First-principles data

Task: estimate the GGA-PBEsol result for interstitial carbon in a monoclinic HfO2(001) stack between Ti3AlC(001) electrodes (at an areal concentration of 7.5 × 10¹³ cm⁻² in the electrode's outer atomic plane at interface 1) (remark: one site in one model).
Answer: Q_Bader(C) -2.42 e

Task: estimate the DD-PBE0 result for N_O in amorphous In-Zn oxide (In:Zn = 2:1) (site: O, original bonds: O–In 2.04 Å, O–In 2.05 Å, O–In 2.11 Å) (remark: a learned potential made the glass; not checked against measurements, and a related check on crystals missed; a single hole may be bound too weakly; one site in one model; includes a lasting rearrangement of the glass).
Answer: U_eff 0.22 eV

Q: What does r2SCAN+rVV10 give for the reaction O-H* + MoO2Cl2 → O-MoO2Cl* + HCl at a full inhibitor layer of butyltrihydroxysilane (bound by Si(nBu)(OH)3 + OH* → SiC4H11O3* + H2O; 3.6 per nm²) on a-Al2O3 with an OH site density of 7.2 sites/nm² (lateral cell area: 1.11 nm²) (remark: not checked against measurements; one patch of a glass that a learned potential made; the separated products may be too high; the slab has a lower form)?
A: The reaction energy to the fully separated products, referenced to the separated reactants is -0.02 eV.

Q: What does LAK on r2SCAN geometries give for a Zn atom (bonded to 4 O at 1.89 to 2.06 Å) (the lower in coupling of 2 such) in InGaZnO4 with an amorphous structure (sample 4, generated by quenching, no defect introduced) (remark: such values missed their lab check; a learned potential made the glass)?
A: The electric quadrupole interaction constant C_Q(⁶⁷Zn) is -25.6 MHz.

Task: estimate the r²SCAN result for lutetium and niobium co-doped ZrO2, antipolar orthorhombic phase (Pbca), at 3.12% and 3.12% of cation sites, respectively (cell and ions relaxed to zero stress, single Zr30LuNbO64 SQS cell) (remark: not checked against measurements).
Answer: min(apc, bpc, cpc) 5.044 Å, intermediate pseudo-cubic cell parameter 5.099 Å and longest pseudocubic lattice parameter 5.269 Å

Task: estimate the r2SCAN+rVV10 result for P21/c-phase ZrO2 doped with silicon (3.12% of cations) and containing uncompensated oxygen vacancies (1.56% of oxygen sites) (cell and ions relaxed to zero stress, single Zr31SiO63 SQS cell) (remark: not checked against measurements).
Answer: average clamped static dielectric constant 19.2, average ion-clamped dielectric constant ε∞ 5.01, lowest principal low-frequency permittivity at constant strain, electronic plus ionic 15.9, intermediate principal static dielectric constant at constant strain 19.8 and largest principal static dielectric constant at fixed strain 21.8

Task: estimate the r²SCAN result for Y-doped ferroelectric ZrO2 (Pca21, 12.5% cation substitution, 3.12% of O sites vacant for charge compensation) with dopants filling adjacent (001) cation planes one after another (no applied stress or strain, modeled with a Zr28Y4O62 cell) (remark: the polar phase is strongly distorted; linear only in small fields).
Answer: average clamped static dielectric constant 30.9, static relative permittivity εr along the long axis a at constant strain 22.7, static relative permittivity εr along the b axis at constant strain 30.2 and clamped static relative permittivity along the polar axis c 39.8

Q: What does r2SCAN with semicore states give for an O atom (bonded to 3 Ga at 1.91 Å) in amorphous 1:3:6 indium-gallium-zinc oxide (sample 3, generated by quenching, no defect introduced) (remark: such values missed their lab check; a learned potential made the glass)?
A: The ¹⁷O quadrupole coupling C_Q (eQV_zz/h) is 5.58 MHz.